Computed values

With r2SCAN, we obtain for AgPtMg2 in Fm-3m a mean Bader basin volume (Mg) of 5.6 Å³, a mean Bader basin volume (Pt) of 31.7 Å³ and a mean Bader basin volume (Ag) of 23.4 Å³.

With r2SCAN, we obtain for V3Ni4As4 in Pm a mean Bader basin volume (V) of 10.5 Å³, a mean Bader basin volume (Ni) of 12.1 Å³ and a mean Bader basin volume (As) of 18.5 Å³.

With r2SCAN, we obtain for La3Pd6Al2 in Im-3m a mean Bader basin volume (La) of 24.2 Å³, a mean Bader basin volume (Pd) of 21.2 Å³ and a mean Bader basin volume (Al) of 13.0 Å³.

With r2SCAN, we obtain for MgSc3S4 in I4/mmm a mean Bader basin volume (Mg) of 5.5 Å³, a mean Bader basin volume (Sc) of 10.8 Å³ and a mean Bader basin volume (S) of 25.9 Å³.

With r²SCAN+rVV10, we obtain for SnLa3S2 in Immm a mean Bader basin volume (La) of 23.7 Å³, a mean Bader basin volume (Sn) of 41.0 Å³ and a mean Bader basin volume (S) of 30.0 Å³.

With r²SCAN+rVV10, we obtain for Sr6IrBi2 in P-62m a mean Bader basin volume (Sr) of 23.5 Å³, a mean Bader basin volume (Ir) of 58.3 Å³ and a mean Bader basin volume (Bi) of 59.1 Å³.

Calculations on Nb3CuBa4O12 in Im-3m with r2SCAN yield a mean Bader basin volume (Ba) of 21.8 Å³, a mean Bader basin volume (Cu) of 10.6 Å³, a mean Bader basin volume (Nb) of 9.0 Å³ and a mean Bader basin volume (O) of 12.9 Å³.

With r²SCAN+rVV10, we obtain for C10H10Br2Cl4CuN2 in C2/c a mean Bader basin volume (N) of 12.9 Å³, a mean Bader basin volume (H) of 5.1 Å³, a mean Bader basin volume (Cu) of 12.9 Å³, a mean Bader basin volume (C) of 10.6 Å³, a mean Bader basin volume (Br) of 35.5 Å³ and a mean Bader basin volume (Cl) of 32.6 Å³.